First-principles data

RPBE run on SrGa2Ge2 in #164, (0001) slab, slab: large finished: adsorption energy of atomic oxygen at the GGA-RPBE level = 0.024 eV
DFT-r2SCAN run on TiTaN2 in #123, neutral nitrogen-site vacancy, N-rich conditions finished: defect formation enthalpy ΔH_f = 1.4 eV
Boltzmann equation in the hybrid HSE06 run on SrGeTeO6 in P312, temperature: 300 finished: direction-averaged lattice thermal conductivity κ_lat at 300 K from the HSE06 phonon BTE = 10.23 W m-1 K-1, lowest principal lattice thermal conductivity (LTC) at 300 K from an HSE06 phonon BTE calculation = 5.49 W m-1 K-1, max-to-min anisotropy ratio of the phonon thermal conductivity at 300 K from HSE06 BTE calculations = 2.29, mean frequency-normalised phonon linewidth at 300 K from HSE06 Boltzmann transport = 1.00 %, HSE06 BTE fraction of phonon thermal conductivity arising from intermode tunneling at 300 K = 2.00 %
DFT-r2SCAN run on Gd3InMo6O24 in P1 (remark: the magnetic order is undecided) finished: net magnetic moment μ = 0.6 μB/atom
DFT-HSE06 run on Cu3VTe3Se in #160 finished: computed lowest direct bandgap = 1.45 eV
r2SCAN+U run on Li4Cr2Ti3V3O16 in #1 finished: G = 73 GPa, Young's modulus = 185 GPa
DFT-r2SCAN run on ScTi2TaRu4 in #123, neutral tantalum-site vacancy finished: vacancy-induced change in total magnetic moment = 0.00 μB
DFT-r2SCAN run on BaGa2As2 in #14, (121) slab (remark: on (121), C next to Ga, H to As) finished: E_ads(dissociated CH4, adjacent fragments, r2SCAN) = 0.58 eV
the study of adsorption in HSE06+D4 (starting from r2SCAN+rVV10's structures) run on MgZnS2 in P-4m2, (112) surface finished: HSE06-D4 adsorption energy of CO = -0.56 eV
DFT-r2SCAN run on Ca2Bi in #139 finished: area-averaged γ of the equilibrium crystal shape (ECS) = 0.58 J/m^2, relative area of the most exposed facet family in the Wulff construction = 31 %, equilibrium crystal shape (ECS) flatness = 1.127, elongation of the equilibrium crystal shape = 1, sphericity of the equilibrium crystal shape = 0.92, energy of formation of a 5 nm nanocrystal = -0.776 eV/atom
r2SCAN+rVV10, against HSE06's band edges run on Bi4GeSe7 in #164, cobalt interstitial finished: deepest defect level measured from the nearest band edge = 0.33 eV
DFT-r2SCAN run on LiHoO2 in #14 finished: D_calc = 6.67 g/cc, signed distance to the hull of all other phases (positive above) = 13 meV per atom
DFT-r2SCAN run on Ni2CrS4 in Imma finished: volume = 16 Å³ per atom
r2SCAN+rVV10 run on lithium zinc orthogermanate in #7 finished: D_calc = 4.19 g/cc, signed distance to the hull of all other phases (positive above) = -14 meV per atom, cohesion energy = 4.60 eV/atom
r2SCAN+rVV10 run on ZnBeTe2 in #115 finished: G = 32 GPa, Young's modulus = 81 GPa
DFT-r2SCAN run on Nb2S in #12 finished: volume = 18 Å³ per atom